Calculated properties

| formula | space group | system | method | remark | formation enthalpy [eV] |
|---|---|---|---|---|---|
| MgZn2O3 | Pmn21 | neutral Mg-on-Zn antisite (site 2 of 2), 48-atom cell, from the pure elements | mBEEF | doubtful: it includes the strain energy of another functional's geometry | -2.6 |
| orthorhombic Ag4 Al3 | Immm, orthorhombic | neutral vacant silver site (next to 7 Ag and 5 Al), 35-atom cell, Ag-rich growth conditions | HSE06 hybrid DFT | doubtful: it includes the strain energy of another functional's geometry | 0.7 |
| Sb2 Te5 | - | neutral vacant tellurium site (3-fold site) in a sheet, 35-atom cell, Sb-rich growth conditions | PET-OMat-S (machine-learned potential) | - | 0.7 |
| Nb4Mo5 | P-3m1 | neutral Mo vacancy (next to 1 Mo and 7 Nb), 36-atom cell, Nb-rich | r2SCAN meta-GGA | - | 3.0 |
| RuAsO4 | I41md | neutral As vacancy, 24-atom cell, from the pure elements | WC | - | 2.8 |
| K2TiNbO6 | P4mm | neutral K vacancy (site 1 of 2), 30-atom cell, from the pure elements | r2SCAN+D3(BJ)-ATM | doubtful: it includes the strain energy of another functional's geometry | 5.2 |
| alpha-NbO2 | I41/a | neutral Nb vacancy (site 2 of 2), 48-atom cell, Nb-rich | PET-MAD-S 1.6 (machine-learned potential) | - | 2.8 |
| trigonal ordered In0.875Ga0.125P0.625As0.375 | P3m1, trigonal | neutral vacant phosphorus site (site 3 of 5), 48 atoms per supercell, pure elements as reference | DFT-LDA | doubtful: it includes the strain energy of another functional's geometry | 2.6 |
| tetragonal B1 Ba1 P1 Ru2 | I4mm, tetragonal | neutral boron self-interstitial, 25 atoms per supercell, pure elements as reference | MACE-MPA-0 (machine-learned potential) | - | 1.7 |
| Ta2Mo3 | R-3m | neutral Ta-on-Mo antisite (next to 4 Mo and 4 Ta), 35-atom cell, Ta-rich | MS-PBEl | doubtful: it includes the strain energy of another functional's geometry | -0.3 |
| monoclinic Ni1 Si8 Ti4 Zr3 | Pm, monoclinic | neutral vacant zirconium site (site 2 of 3), 32 atoms per supercell, pure elements as reference | GGA-PBEsol | - | 3.7 |
| trigonal Cd2 Mg1 Te3 | P3m1, trigonal | neutral vacant magnesium site (site 1 of 2), 36 atoms per supercell, pure elements as reference | r2SCAN meta-GGA | - | 4.2 |